Computed values

Compound & Space group & Method & States at Fermi level with spin-orbit coupling [per eV per atom] \\
\hline
MgAgAu14 & P4/mmm & r2SCAN & 0.29 \\